First-principles data

Calculations on HCHO* → CH2* + O* on Ru(0001) with 3.1 nm⁻² of preadsorbed N,N'-dimethylacetamidinate (1.59 nm² cell, Me-amd: N,N'-dimethylacetamidinate) with rev-vdW-DF2 (remark: not checked against measurements) yield an energy of reaction with all species adsorbed separately of -1.11 eV.
With r2SCAN+rVV10 on rev-vdW-DF2 geometries, we obtain for an ordered monolayer of the aminosilane C16H34F3NSi (O-H* + R-SiMe2(NMe2) → O-SiMe2R* + HNMe2, R = 12,12,12-trifluorododecyl) on hydroxylated α-Al2O3(0001) slab with 15.3 bridging OH per nm² of surface (remark: not checked against measurements; a small difference, which magnifies errors) a differential reaction energy per molecule from 2.04 to 2.56 molecules/nm² (negative = favorable) of -1.2 eV and a differential reaction energy per molecule from 2.56 to 3.41 molecules/nm² (negative = favorable) of 2.3 eV.
With transition-state theory on PBEsol, we obtain for a single Ta adatom at a B step (with a triangular microfacet) of Pt(111) (remark: the same calculation in r2SCAN+rVV10 missed its lab check on barriers; the adatom is metastable, as it's lower once it enters or rearranges the surface; a lower route may have been missed) a Γ_hop per path for step descent at 25 °C of 7.8e-07 s⁻¹, a Γ_hop per path for step descent at 100 °C of 0.0042 s⁻¹, a Γ_hop per path for step descent at 250 °C of 75 s⁻¹ and a Γ_hop per path for step descent at 400 °C of 17000 s⁻¹.
Calculations on an additional C atom in a-W64B20N16 (ensemble average over cells, no zero-point contribution) with r2SCAN (remark: not checked against measurements; a cell of the glass isn't fully settled; the settled glass's own saddles weren't calculated, which makes the barrier unsure; an unconverged hop may be higher; a site's energy may be too low, if the glass itself settled; a most stable site has a host atom moved to another place, and a lower one may have been missed; for H in metallic glasses such barriers are mostly above the measured ones; a learned potential made the glass) yield an energy barrier to diffusion E_diff of 2.73 eV.
With CCSD(T)//ωB97X-D3(BJ), we obtain for the dissociative (e,2e) ionization of gas-phase TiCl4(AsH3) to AsH3⁺ and neutral TiCl4 (remark: not checked against measurements; some of this molecule's thresholds have a large triples correction) a reaction threshold energy from thermochemistry at 0 K of 9.71 eV.
With HSE06, we obtain for C-site Cl complexed with Si-site vanadium in 4H-silicon carbide (4H polytype, charge 0, spin 1, on the quasi-cubic site of C and the quasi-cubic site of Si, about Cs symmetry, nucleus: C with 4 Si at 1.87 to 1.89 Å, 4.04 Å from the atom with the most spin, mean of 4 alike) an A(¹³C) principal value (smallest in magnitude) of 2.39 MHz, a ¹³C hyperfine tensor eigenvalue with the second-largest absolute value of 2.53 MHz, a ¹³C hyperfine principal value Azz (largest in magnitude) of 3.90 MHz and a core spin-polarisation contribution to the ¹³C Fermi contact term of -0.23 MHz.
With PBE0-D3(BJ)/SMD//B3LYP-D4 with no outer waters, we obtain for the aqueous conversion of [Ba(NO3)(OH)(H2O)7] (roughly tricapped trigonal prismatic, singlet, ligand bound by 1 O) to [Ba(NO3)(OH)(H2O)6] (dodecahedral, singlet, ligand bound by 1 O) (balanced by liquid water; ligand, in any protonation state: nitrate) (remark: not checked against measurements) a ΔG°(25 °C) of -0.6 kJ mol⁻¹.
With rev-vdW-DF2, we obtain for SiH3CH3* → SiH2CH3* + H* on the Ni-terminated (100) surface of δ-Ni2Si (b < a < c setting) with 5.7 CO/nm² preadsorbed (slab cell with a surface area of 1.05 nm²) (remark: this method missed its lab check on clean surfaces' barriers; the layer rearranges into a higher form than its reference, and a lower one may exist; no saddle was found on the path) a forward barrier on the proposed reaction coordinate, measured from the adsorbed reactant of 0.05 eV, a maximum energy along the proposed path relative to the separately adsorbed products of 0.01 eV, an Ea,app along the proposed path (gas-phase reactant as reference) of -1.33 eV and an E_top − E_top(clean surface) for the proposed reaction path, both vs. gas phase of 0.28 eV.
With RPBE on r2SCAN geometries, we obtain for one impact of a neutral 25 eV Ar atom on monoclinic HfO2(-111) hydroxylated with 2.3 nm⁻² terminal OH and 2.3 nm⁻² bridging OH (incident along the normal, aimed at a point 0.1 Å from the highest Hf atom, on a line that passes 1.78 Å from O 0.7 Å below the top and 0.10 Å from Hf 1.7 Å below the top, slab at 0 K, at the moment of the greatest force on the projectile) (remark: not checked against measurements; one trajectory, not a mean) a potential energy change ΔE_pot from the resting slab and far-off projectile of 21.22 eV.
Calculations on an O atom (bonded to 3 Ga; 4.00 Å from the defect) at an O vacancy (charge +2; the missing O was bonded to 3 Ga; nearest metals Ga at 1.7 Å, Ga at 2.1 Å, Ga at 2.8 Å, Ga at 3.1 Å and Ga at 3.6 Å) in Ga2O3 with an amorphous structure with HSE06 on r2SCAN geometries (remark: such values missed their lab check; a learned potential made the glass; includes a lasting rearrangement of the glass) yield a ¹⁷O quadrupole coupling constant (C_Q) of 5.94 MHz.
With r2SCAN, we obtain for Ti-site Pt (Pt_Ti) in rutile (titania) (net magnetization 1 μB (q = +1), 0 μB (q = 0)) (remark: depends on the cell's size; such energies were too low in their lab check) an Eem for electron capture at q = +1 (vertical, if radiative) of 1.41 eV.
With LC-ωPBE-D3(BJ)/SMD//B3LYP-D4, we obtain for the acid hydrolysis of the Si–Cl bond in Si(SiH3)3–Cl (a cluster model of halogen-etched silicon) by H3O⁺ in aqueous solution (no explicit water beyond the model, etchant concentration 1 mol·L⁻¹, direct mechanism, no adduct formed) (remark: this method missed its lab check; with so few waters the separated reactants lie too high, so the etchant seems too reactive) a reactant-complex free energy at 25 °C, referenced to the free reactants of 26.1 kJ mol⁻¹, a ΔGTS vs. isolated reactants (Si–O formation + Si–Cl scission + H transfer, T = 25 °C) of 196.4 kJ mol⁻¹ and a product-complex free energy at 25 °C, referenced to the free reactants of 62.7 kJ mol⁻¹.
With r2SCAN, we obtain for I migration by the interstitial mechanism in IrSi (Pnma) (at rest I takes a site of Si and pushes that atom out, at the highest saddle for diffusion in three dimensions, I next to 4 Ir and 4 Si, host Ir/Si displaced off the lattice sites) a partial charge on iodine from Bader analysis of 0.29 e and an I Bader volume of 19.4 Å3.
With LC-ωPBE-D3(BJ)/SMD//B3LYP-D4, we obtain for acidic Ta–N hydrolysis of TaO(OH)2-NHTaO(OH)2 (oxidized Ta nitride surface cluster) with H3O⁺(aq) (1 M etchant, +3 explicit H2O, hydrolytic cleavage) (remark: this method missed its lab check; includes the metal's uptake of water; the metal may hold too few waters; forms with a further bridge, which can be much lower, were left out) a reactant-complex free energy at 25 °C, referenced to the free reactants of -140.4 kJ mol⁻¹, a free energy change from the separate reactants to the Ta-N bond-breaking transition state at 25 °C of -85.1 kJ mol⁻¹ and a product-complex free energy at 25 °C, referenced to the free reactants of -181.5 kJ mol⁻¹.
Calculations on an O atom (bonded to 2 In and 2 Ga; 2.54 Å from the defect) at an O vacancy (charge 0; the missing O was bonded to 2 In and 1 Ga; nearest metals In at 1.5 Å, In at 1.8 Å, Ga at 2.2 Å, In at 3.6 Å and Ga at 3.7 Å) in amorphous oxide with a metal composition of In:Ga:Zn = 3:2:1 with r2SCAN (remark: such values missed their lab check; a learned potential made the glass; the structure isn't a minimum in HSE06) yield a ¹⁷O quadrupole coupling constant (C_Q) of 2.70 MHz and an EFG asymmetry parameter η of 0.53.
Calculations on CH adsorbed on the Ir(111) surface precovered with 9.7 × 10^14 O atoms/cm² (slab cell with a surface area of 1.03 nm²) with r2SCAN+rVV10//rev-vdW-DF2 (remark: the same calculation in rev-vdW-DF2 missed its lab check on clean surfaces; the layer rearranges into a higher form than its reference, and a lower one may exist; the search may have missed a lower arrangement of the layer) yield an E_form using CH4 gas and H2 gas as references of 1.51 eV and a ΔΔE_ads vs. clean surface (positive = weaker binding) of 1.09 eV.
Calculations on an I atom (in I3Ti; bonded to Ti, and to Co of the surface) of reacted TiI4 (split into I3Ti (on Co and Si) and I (on Co and Si)) on clean CoSi2(111) surface with Si–Co–Si trilayer termination (surface concentration Γ = 0.91 nm⁻²) with r2SCAN+rVV10 (remark: other products may be lower) yield an I-Ti bond distance of 2.84 Å, an adsorbate–substrate bond distance d(I–Co) of 2.66 Å and a perpendicular height above the outermost heavy atom of the adsorbate-free substrate of 2.2 Å.
Calculations on OH⁻ attack on a GeH2F-SiH3 cluster representing SiGe with Ge–Si bond rupture in aqueous medium (associative pathway, 3 additional explicit waters, etchant concentration 1 mol/L) with PBE0-D3(BJ)/SMD//B3LYP-D4 (remark: this method missed its lab check; no saddle was found, so a constrained structure stands in for it; in ωB97M-V/SMD it lies below a neighboring minimum, so is no barrier from that side) yield a ΔG‡(TS1) vs. separated reactants (Ge–O formation, 25 °C) of 30.9 kJ mol⁻¹.
With ωB97X-D3(BJ), we obtain for gaseous Pt(NH2)(acac) (name: (acetylacetonato)(amido)platinum) a zero point energy (ZPE) of 3.827 eV.
Calculations on gaseous BClBr (name: bromochloroboron) with binary-encounter-Bethe (BEB) theory on Hartree-Fock orbitals with an ωB97M-V threshold (remark: this method missed its lab check) yield a σ_max (total electron-impact ionization) of 8.72 Å².
With HSE06 on r2SCAN+rVV10 geometries, we obtain for AlN:Ca (layered hexagonal, planarity enforced, Ca = 12.5% of cations, compensating V_N = 4.17% of N sites) (zero stress, one Al42Ca6N46 special quasirandom structure (SQS)) (remark: not checked against measurements) an energy above the wurtzite phase of 184.1 meV per formula unit.
Calculations on an ordered monolayer of the carboxylic acid C7HF5O2 (R-COOH → RCOO* + ½ H2, R = pentafluorophenyl) on clean (100) facet of TiN (grafting density 2.8 molecules/nm², 1 per simulation cell) with r2SCAN+rVV10 on rev-vdW-DF2 geometries (remark: this kind of calculation missed its lab check; such changes were mostly too negative) yield a ΔΦ of 1.23 eV.
Calculations on an ordered alloy with Pt substituting for 1 of 16 Mo atoms in molybdenum (Im-3m) (charge-neutral Mo15Pt cell with Pm-3m symmetry, uniaxial tensile loading along [100], all other stress components relaxed to zero) with r2SCAN yield an E_strain at tensile strain ε = 1% of 1.6 meV/atom, an E_strain at tensile strain ε = 2.5% of 9.5 meV/atom, an E_strain at tensile strain ε = 5% of 35.7 meV/atom, an E_strain at tensile strain ε = 7.5% of 74.9 meV/atom, an E_strain at tensile strain ε = 10% of 122.8 meV/atom and an E_strain at tensile strain ε = 11.2% of 148.4 meV/atom.
With rev-vdW-DF2, we obtain for the band of the rock of CH3 bonded to C (mixed with the C-C stretch of CH3 bonded to C; the 3rd highest in wavenumber of 5 such; 6 modes per cell) at the reacting site after the step O-H* + Hf(OiPr)4 → O-Hf(OiPr)3* + iPrOH on α-cristobalite SiO2(101) with 4.9 single silanols per nm² (1.6 nm² cell) (remark: such values missed their lab check in r2SCAN+rVV10; the product may have lower forms) an ω_harm (intensity-weighted mean) of 905 cm^-1.